## glassy Ga2O3, O atom (bonded to 3 Ga; 3.21 Å from the defect) at an O vacancy (charge +2; the missing O was bonded to 3 Ga; nearest metals Ga at 1.6 Å, Ga at 2.1 Å, Ga at 2.2 Å, Ga at 3.1 Å and Ga at 3.3 Å)
LAK on r²SCAN geometries results
remark: such values missed their lab check; a learned potential made the glass; includes a lasting rearrangement of the glass
¹⁷O quadrupolar coupling constant C_Q: 5.24 MHz

## (001)-oriented polar orthorhombic HfO2 (space group Pca2_1) between short-circuited (110)-oriented molybdenum electrodes, 8 cation planes thick, bcc Mo strained to fit the film, abrupt single-domain model, polarization counted from cubic fluorite, with 1/2 N added for each outermost cation at its top interface
r²SCAN+rVV10 results
remark: not checked against measurements; such voltages were far off in lab checks, mostly with the wrong sign
built-in bias V_bi (TE minus BE electron barrier, D = 0): -0.23 V

## Os in P63/mmc, free-standing 0.65 nm thick (0001) film, 3 atomic layers, with 7.7 O atoms/nm² adsorbed in an ordered layer on the top face, 300 K, current along [11-20]
RPBE on rescaled r²SCAN geometries results
remark: not checked against measurements
G_ball/W: 7.72 G₀/nm
specific ballistic conductance G_b/A: 0.916 ×10¹⁵ S/m²
ballistic conductance per area normalized to the bulk value: 0.783
conductivity relative to bulk at the same constant relaxation time: 0.451
ballistic conductance normalized to the clean-film value in the same crystallographic direction: 0.623

## baddeleyite-type hafnium(IV) oxide, Ca_Hf-Cu_i complex, charge -3
r2SCAN results
q_Bader(O) for one atom 1.7 Å from the defect center: -1.29 e
q_Bader(O) for one atom 1.8 Å from the defect center: -1.27 e
q_Bader(O) for one atom 2.5 Å from the defect center: -1.29 e
q_Bader(O) for one atom 2.7 Å from the defect center: -1.36 e
q_Bader(O) for one atom 2.9 Å from the defect center: -1.36 e
q_Bader(O) for one atom 3.0 Å from the defect center: -1.37 e

## a shorted capacitor of wurtzite Al0.67Sc0.33N (0001) between Pt(111) electrodes, 8 cation planes thick, ordered alloy with zigzag chains of the rarer cation, fcc Pt strained to fit the film, abrupt single-domain model, with Ta in place of the metal of the electrode's first plane at its top interface
TASK on r²SCAN+rVV10 geometries results
remark: not checked against measurements; an electrode reconstructed; such voltages were far off in lab checks, mostly with the wrong sign
built-in bias V_bi (TE minus BE electron barrier, D = 0): -0.86 V

## gas-phase proton-transfer reaction SiHCl2NH2 + NH3 → SiHCl(NH2)2 + HCl
PBE0-D3(BJ)//ωB97X-D3(BJ) results
remark: the same calculation in ωB97M-V missed its lab check on activation energies; the saddle lies below the separated products
activation enthalpy at 298 K relative to the separated reactants on the singlet surface: 7.8 kJ/mol

## pristine β-Si3N4(0001), C atom (bonded to 3 H and C; 1.9 Å above the adsorbate-free surface's top heavy atom; one of 2 alike) of intact adsorbed SiH3(NiPr2), coverage 0.67 per nm²
r²SCAN+rVV10 results
remark: the surface is metastable, as it has a lower form; at best metastable, as a reacted form is lower
smallest bonded C–H distance: 1.09 angstrom
longest C-H bond distance: 1.12 angstrom
d(C–C): 1.53 angstrom

## substitutional Ag on the Ta site 0.6 Å below the N-terminated ε-TaN(10-11) surface, Ag relaxes off the site
BEEF-vdW on rescaled rev-vdW-DF2 geometries results
remark: the same calculation in rev-vdW-DF2 missed its lab check on pure metals; metastable, as the impurity lies lower away from the site
reaction energy ΔE for host + Ag(s) → Ag-substituted host + Ta(s): 1.95 eV

## Al3Ti in I4/mmm, free-standing 1.29 nm diameter [100] nanowire, D022 structure, 32 atoms per repeat, as Al24Ti8
RPBE on rescaled r²SCAN geometries results
N(E_F): 0.672 states/(eV atom)

## gas-phase dissociative ionization e⁻ + Mg(SiMe3)Cl → MgCl⁺ + SiMe3 + 2 e⁻
ωB97M-V//ωB97X-D3(BJ) results
remark: not checked against measurements
thermodynamic energy threshold E_thr at 0 K: 10.16 eV

## amorphous SiO2 surface model (OH coverage = 4.1 nm⁻²), band of the bend of OH bonded to Si (mixed with the Si-O stretch of OH bonded to Si; O-C stretch of CH3 bonded to O; 2 modes per cell) at the reacting site after the step O-H* + Si(nPr)(OMe)3 → O-Si(nPr)(OMe)2* + MeOH, 1.5 nm² cell
r²SCAN+rVV10 results
remark: such values missed their lab check in r2SCAN+rVV10; one small patch, and a learned potential made the glass; the product may have lower forms
harmonic vibrational frequency of the band's lowest mode: 1038 cm⁻¹
harmonic wavenumber of the highest mode in the band: 1063 cm⁻¹
harmonic wavenumber for polarization perpendicular to the surface: 1062 cm⁻¹
harmonic wavenumber for an electric field parallel to the surface: 1051 cm⁻¹

## amorphous In-Zn mixed oxide with a molar In-to-Zn ratio of 1:1, O atom (bonded to 1 In and 2 Zn; 3.20 Å from the defect) at interstitial H (charge -1; as H on metal; nearest metals Zn at 1.6 Å, Zn at 1.7 Å, In at 3.3 Å, Zn at 3.5 Å and In at 3.6 Å)
LAK on r²SCAN geometries results
remark: such values missed their lab check; a learned potential made the glass; usually not the lowest form at this charge
¹⁷O quadrupolar coupling constant C_Q: 4.83 MHz

## Ru2Si in Pnma, C_i-Va_Ru complex, vacancy on the 4c Ru site whose nearest neighbor is Si at 2.44 Å, in another hole beside the vacant site
LAK + defect scattering theory results
remark: not checked against measurements; less reliable, as a host atom has left its site
Δρ_0,avg/c in the dilute limit: 71.3 μΩ cm per at.%

## HCOO adsorbed on the Rh(211) surface with 1.7 preadsorbed EtCp ligands per nm², 1.78 nm² cell
rev-vdW-DF2 results
Bader net charge Q_ads: -0.60 e
ΔWF on adsorption: 0.02 eV
upper end of the adsorbate's harmonic vibrational spectrum: 2911 cm⁻¹

## splitting of Ru(CH2CHCHCH2)(CO)3* into Ru(CO)3* and CH2CHCHCH2* on the (0001) face of ruthenium with preadsorbed hydrogen at 10.1 × 10¹⁴ cm⁻², 1.59 nm² cell
optB88-vdW//rev-vdW-DF2 results
remark: the same calculation in rev-vdW-DF2 missed its lab check on clean surfaces' barriers; the barrier may be too high, as the path starts above the reactants' lowest state; the search may have missed a lower arrangement of the layer; no saddle was found on the path
highest energy on the proposed pathway, relative to the vapour-phase reactant: -2.50 eV
highest energy along the proposed pathway minus the clean-surface value, both relative to the gas phase: 1.22 eV

## Bi/1T-PtSe2 monolayer (single adatom)
transition-state theory on rev-vdW-DF2 with r²SCAN+rVV10's prefactor results
remark: the same calculation in r2SCAN+rVV10 missed its lab check on barriers; assumes that the spin changes freely along the path
site-to-site jump frequency per path along the easiest direction at 25 °C: 2.6e+10 s⁻¹
site-to-site jump frequency per path along the easiest direction at 100 °C: 6.7e+10 s⁻¹

## gas-phase proton-transfer reaction Ir(OH)2F4 + H2O → Ir(OH)3F3 + HF
ωB97M-V//ωB97X-D3(BJ) results
Eckart κ(T) for the highest transition state at T = 100 °C: 1
Eckart κ(T) for the highest transition state at T = 200 °C: 1
Eckart κ(T) for the highest transition state at T = 300 °C: 1
Eckart κ(T) for the highest transition state at T = 400 °C: 1

## Si(111) terminated with 1 ML F (one per top Si atom) and carrying an extra 10.4 F/nm², reaction HF(g) → F(surface) + 1/2 H2(g), 1.15 nm² cell
HSE06//r²SCAN+rVV10 results
remark: r2SCAN+rVV10 missed its lab check on metals; a rebuilt layer, which a real surface needn't reach
mean ΔE_rxn from zero up to this coverage: -1.01 eV

## amorphous In-Ga-Zn-O (In:Ga:Zn = 1:4:1), metal atom (of those within 4 Å) whose 1s level changes most at interstitial H (charge +1)
r²SCAN ΔSCF results
remark: not checked against measurements; a learned potential made the glass; some sites include a lasting rearrangement of the glass
1-sigma scatter of the Ga 2p core-electron binding energy shift (ΔCEBE) across 24 sites where the atom concerned is gallium: 0.23 eV
1-sigma scatter of the Zn 2p core-electron binding energy shift (ΔCEBE) across 5 sites where the atom concerned is zinc: 0.49 eV

## amorphous In-Ga oxide (In:Ga = 1:1), O atom (bonded to 3 Ga at 1.82 to 1.88 Å), defect-free, quenched sample 8
r2SCAN results
remark: such values missed their lab check; a learned potential made the glass
¹⁷O quadrupolar coupling constant C_Q: 5.40 MHz
quadrupolar asymmetry parameter η_Q: 0.35

## an extra Ti atom in amorphous Al3O3N, charge +2, Fermi level at mid-gap, mean over cells' lowest sites
r2SCAN results
remark: not checked against measurements; a learned potential made the glass
incorporation energy with respect to bulk Ti: 0.00 eV
solution energy referenced to the isolated Ti atom: -4.65 eV

## InGaZnO4 in P2/m, N on O's site next to N on O's site, Ga and Zn ordered in rows, charge -1, spin 1/2, on the O site with 2 Ga and 2 Zn at a mean 2.03 Å and the O site with 2 Ga and 2 Zn at a mean 2.03 Å, about C1 symmetry, nucleus: O with 1 Ga at 1.84 Å and 2 Zn at 1.92 to 2.02 Å, 2.83 Å from the atom with the most spin
HSE06 results
a_iso(¹⁷O): -12.3 MHz
anisotropic part b of the ¹⁷O hyperfine interaction (A∥ = a_iso + 2b): -6.91 MHz
Voronoi atomic spin population ρ: 0.037 electrons
atomic s spin population ρ_s (PAW sphere): 0.002 electrons
p contribution to the site's PAW-sphere spin magnetisation: 0.034 electrons

## CH3CH2I adsorbed on Mo(110) precovered with 1.1 PhMe per nm², 1.75 nm² cell
r²SCAN+rVV10//rev-vdW-DF2 results
remark: the same calculation in rev-vdW-DF2 missed its lab check on clean surfaces
adsorption energy E_ads (negative = bound): -1.43 eV

## bilayer of GaSe-type Ga2SSe (S-Ga-Ga-Se from the bottom) on HfS2 in AbC BaaB stacking, sites lettered from the bottom, anions in capitals, strained to a common lattice
rev-vdW-DF2 results
remark: not checked against measurements
computed energy band gap: 0.94 eV